Computed values

[DFT-HSE06] InGa3As2Sb2 in Cm: computed widest gap in the density of states around EF = 0.531 eV, computed energy gap between occupied and unoccupied states = 0.531 eV
[HSE12] CdIn2GeO6 in R3, neutral Ne interstitial, periodic cell with 40 atoms: computed widest gap in the density of states around EF = 3.154 eV, computed energy gap between occupied and unoccupied states = 3.154 eV
[BLYP+D3] Bi2Sb4Te9 in P3m1, neutral Sb vacancy (site 4 of 4), periodic cell with 45 atoms: computed widest gap in the density of states around EF = 0.381 eV, computed energy gap between occupied and unoccupied states = 0.000 eV
[DFT-HSE06] CsCrI3 in Pbcn, Cl on the I site (site 1 of 2), 1 out of 24 (remark: doubtful): computed widest gap in the density of states around EF = 1.384 eV